With hybrid DFT (HSE06), we obtain for Pt substituting for Au (5-fold site) in Sr2Au3Sn4Ge [C222] (1 in 9) a density of states N(E) averaged over approximately EF ± 0.4 eV of 0.295 states/eV per atom.
With r2SCAN+SOC, we obtain for a Li substitutional on Cu (LiCu) in CuSiZr [Pnma, #62] (1 in 8) a density of states N(E) averaged over approximately EF ± 0.4 eV of 0.414 states/eV per atom.
With DFT (r2SCAN), we obtain for a Zn substitutional on Ni (ZnNi) in FeMnNi2 [P4/mmm, #123] (1 in 16) a density of states N(E) averaged over approximately EF ± 0.4 eV of 0.626 states/eV per atom, a total spin moment ms of the cell of 0.000 μ_B and a largest single-site spin moment (m_max) of 3.422 μ_B.
With SCAN+rVV10, we obtain for Ru substituting for Fe in FeAl2 [P4/mmm] (1 in 8) a density of states N(E) averaged over approximately EF ± 0.4 eV of 0.387 states/eV per atom, a spin polarization near the Fermi level of -7.49 %, a total spin moment ms of the cell of 8.78 μ_B and a largest single-site spin moment (m_max) of 1.746 μ_B.
Calculations on Li3MnPt4Sn4 [P-43m, #215] with HSE12s (remark: not the ground state) yield a density of states N(E) averaged over approximately EF ± 0.4 eV of 0.413 states/eV per atom, a spin polarization near the Fermi level of -3.90 %, a largest single-site spin moment (m_max) of 4.550 μ_B and an energy of mixing ΔE_mix (reference states: LiPtSn and MnPtSn, both in space group F-43m) of 5.937 meV/atom.
Calculations on a neutral H interstitial (H_{i}) in Rh2Ru [P-3m1, #164] (27-atom cell) with hybrid DFT (HSE06) yield a density of states N(E) averaged over approximately EF ± 0.4 eV of 0.804 states/eV per atom.
With DFT-PBEsol, we obtain for Ag substituting for Au (next to 2 Au and 10 Cu) in Au3Cu13 [Amm2] (1 in 6) a density of states N(E) averaged over approximately EF ± 0.4 eV of 0.294 states/eV per atom.
Calculations on InLa4MgPt4 [P4/m, #83] with r2SCAN-L yield a density of states N(E) averaged over approximately EF ± 0.4 eV of 0.673 states/eV per atom.
With SCAN+rVV10, we obtain for CN2Ta6 [P-3m1, #164] a density of states N(E) averaged over approximately EF ± 0.4 eV of 0.385 states/eV per atom.
With hybrid DFT (HSE06), we obtain for ordered Ta0.5Nb0.5C [P-1, #2] a density of states N(E) averaged over approximately EF ± 0.4 eV of 0.284 states/eV per atom.
Calculations on GaSc2Sn3 [I41/amd, #141] with DFT (LDA) yield a density of states N(E) averaged over approximately EF ± 0.4 eV of 0.502 states/eV per atom.
With hybrid DFT (HSE06), we obtain for Au2La3Rh7 [C2/m, #12] a density of states N(E) averaged over approximately EF ± 0.4 eV of 0.491 states/eV per atom.
With r2SCAN-L, we obtain for an In substitutional on Ir (InIr) in Ir3La2Ru [P63/mmc, #194] (16.7% In) a density of states N(E) averaged over approximately EF ± 0.4 eV of 0.790 states/eV per atom.
Calculations on a Si substitutional on Ge (SiGe) (3-fold site) in Co2Ge4Hf3 [C2/m, #12] (1 in 16) with DFT (r2SCAN) (remark: doubtful: the cells may be in different spin or electronic states, so their differences needn't come from the stated change) yield a density of states N(E) averaged over approximately EF ± 0.4 eV of 0.397 states/eV per atom and a total spin moment ms of the cell of 6.61 μ_B.
Calculations on a neutral O vacancy (VO) (next to 2 Cr and 1 Te) in Cr2MnO8Te [Cmmm, #65] (24-atom cell) with hybrid DFT (HSE06) (remark: not the ground state) yield a density of states N(E) averaged over approximately EF ± 0.4 eV of 0.002 states/eV per atom, a total spin moment ms of the cell of 18 μ_B and a largest single-site spin moment (m_max) of 2.832 μ_B.
Calculations on Cu5NiSe8 [F-43m, #216] with WC yield a density of states N(E) averaged over approximately EF ± 0.4 eV of 0.788 states/eV per atom.
Calculations on a neutral Zr vacancy (VZr) (15-fold site) in NZnZr3 [Cmcm, #63] (30-atom cell) with DFT (r2SCAN) yield a density of states N(E) averaged over approximately EF ± 0.4 eV of 0.615 states/eV per atom.
With optB88-vdW, we obtain for a neutral Ca vacancy (VCa) in CaGe2Ru2Sr [P4mm, #99] (24-atom cell) a density of states N(E) averaged over approximately EF ± 0.4 eV of 0.537 states/eV per atom.
Calculations on an In substitutional on Ag (InAg) in Ag3Sr7 [P63mc, #186] (1 in 12) with hybrid DFT (HSE06) yield a density of states N(E) averaged over approximately EF ± 0.4 eV of 0.737 states/eV per atom.
Calculations on a neutral Se vacancy (VSe) (6-fold site) in a sheet of Sb3Se4 (28-atom cell) with DFT (r2SCAN) (remark: doubtful: the average over energy may be far from the value at the Fermi level itself, and can even change the other way) yield a density of states N(E) averaged over approximately EF ± 0.4 eV of 0.190 states/eV per atom.
Calculations on Zr substituting for Al (site 1 of 2) in D022 NbAl3 [I4/mmm] (1 in 27) with DFT (r2SCAN) yield a density of states N(E) averaged over approximately EF ± 0.4 eV of 0.185 states/eV per atom.
With r2SCAN+rVV10, we obtain for an In substitutional on Ag (InAg) in Ag2FePd9 [P4/mmm, #123] (1 in 4) a density of states N(E) averaged over approximately EF ± 0.4 eV of 0.804 states/eV per atom, a spin polarization near the Fermi level of -23.00 %, a total spin moment ms of the cell of 10.39 μ_B and a largest single-site spin moment (m_max) of 3.595 μ_B.
Calculations on Hf3N7Zr4 [R3, #146] with r2SCAN-L yield a density of states N(E) averaged over approximately EF ± 0.4 eV of 0.336 states/eV per atom.
With HISS, we obtain for a Hf substitutional on Ti (HfTi) (site 3 of 3) in B6Ti5 [Cmmm, #65] (1 in 20) a density of states N(E) averaged over approximately EF ± 0.4 eV of 0.283 states/eV per atom.
With DFT-PBEsol, we obtain for a neutral Ba vacancy (VBa) (14-fold site) in Ba5BiPd2 [Fmmm, #69] (32-atom cell) (remark: doubtful: the average over energy may be far from the value at the Fermi level itself, and can even change the other way) a density of states N(E) averaged over approximately EF ± 0.4 eV of 0.806 states/eV per atom.
With MS1, we obtain for a Pb substitutional on vanadium (Pb_{V}) in A15 CoV3 (1 in 24) a density of states N(E) averaged over approximately EF ± 0.4 eV of 0.920 states/eV per atom.
With BEEF-vdW, we obtain for a neutral Ir vacancy (VIr) (13-fold site) in Ir6MnTi5 [Immm, #71] (24-atom cell) a density of states N(E) averaged over approximately EF ± 0.4 eV of 0.679 states/eV per atom, a spin polarization near the Fermi level of -9.07 %, a total spin moment ms of the cell of 2.366 μ_B and a largest single-site spin moment (m_max) of 2.053 μ_B.
Calculations on a neutral Au vacancy (VAu) in AuCu4Zr [F-43m, #216] (24-atom cell) with AM05 yield a density of states N(E) averaged over approximately EF ± 0.4 eV of 0.478 states/eV per atom.
Calculations on a neutral Cr vacancy (next to 9 Cr and 5 V) in V3Cr5 [P4/mmm] (32-atom cell) with hybrid DFT (HSE06) yield a density of states N(E) averaged over approximately EF ± 0.4 eV of 0.616 states/eV per atom.
With rVV10, we obtain for ordered PtSe1.2Te0.8 [P-3m1, #164] a density of states N(E) averaged over approximately EF ± 0.4 eV of 0.377 states/eV per atom.
With BEEF-vdW, we obtain for ZrRuAl [P31m] a density of states N(E) averaged over approximately EF ± 0.4 eV of 0.696 states/eV per atom.
Calculations on a Pb substitutional on As (PbAs) in AsLa4S2Sn [P2/m, #10] (1 in 4) with N12 yield a density of states N(E) averaged over approximately EF ± 0.4 eV of 0.543 states/eV per atom.